DFT results

Compound; Space group; Case; experiment; Theory; Result
Tb5SnTe5; #12; -; -; r2SCAN+rVV10, harmonic; "lowest phonon among the waves that double the cell (negative if imaginary) by r2SCAN 28 cm⁻¹; highest phonon at Γ without the LO shift by r2SCAN 159 cm⁻¹; lowest optical phonon at Γ (negative if imaginary) by r2SCAN 49 cm⁻¹; mean phonon frequency by r2SCAN 104 cm⁻¹; zero-point energy by r2SCAN 19.4 meV per atom; ratio of the lowest phonon gap's upper edge to its lower (1 if there is no gap) by r2SCAN 1"
La2ZnO4; #62; -; -; phonons at Γ and the response to a field (r2SCAN); "static permittivity, as AMSET was given it 14.7; polar phonon's effective energy 57 meV"
Ca2FeNbO6; P21/c; -; -; DFT (r2SCAN); "shear modulus 91 GPa; Young's modulus 233 GPa"
Pd20Te7; R-3; -; -; DFT (r2SCAN); formation energy -0.28 eV/atom
Bi3InTa4O16; #1; -; -; r2SCAN with the gap of HSE06, with independent particles; highest principal refractive index at 450 nm 2.44
MgHf3N4; #166; spin-orbit: if heavy; -; Eliashberg theory (on r2SCAN's linear response, with PBEsol's spin-orbit correction); "superconducting temperature by isotropic Eliashberg theory in r2SCAN, with any correction for spin-orbit coupling 10.6 K; superconducting temperature by anisotropic Eliashberg theory in r2SCAN, with any correction for spin-orbit coupling 11.5 K; electron-phonon coupling λ 0.88; logarithmic mean energy of the phonons that couple 21.7 meV; Sommerfeld coefficient γ in r2SCAN, with any correction for spin-orbit coupling 7.33 mJ/(mol K²); London penetration depth without defects in r2SCAN, with any correction for spin-orbit coupling 54 nm"
LiSrBi; #62; (101) face; -; DFT (r2SCAN); surface energy 0.62 J/m2
L12 MnNi3; #221; -; saturation moment per atom 1.1 μB (Cu3Au type, 0 K, ordered state); DFT (r2SCAN); net magnetic moment 1.39 μB/atom